orthorhombic lanthanum monosilicide (LaSi) (Cmcm) by DFT-LDA => formation energy -0.78 eV/atom; vs experiment: LaSi (Pnma): formation enthalpy -130 kJ/mol (298 K)
Nb8RuAl3C4 (Imm2) by PET-OMat-S (machine-learned potential) => formation energy -0.47 eV/atom
orthorhombic Al3 Ni2 Pt2 Si5 (Fmm2) by r2SCAN+rVV10 (remark: doubtful: it includes the strain energy of another functional's geometry) => formation energy -0.61 eV/atom
tetragonal P1 Pd1 Sr1 (I4₁md) by HSE06 hybrid DFT (remark: doubtful: it includes the strain energy of another functional's geometry) => formation energy -1.09 eV/atom